Calculated properties

Al3SiCP2N in Cm
functional: r2SCAN
configurational energy relative to the ordered Pm structure containing 62% unlike pairs: 167.4 meV/atom

lead cadmium zinc selenide PbCd2ZnSe4 in Pm, #6, Pm ordering, 46% unlike pairs
functional: HSE06
configurational energy relative to the ordered Pm structure containing 62% unlike pairs: -18.96 meV/atom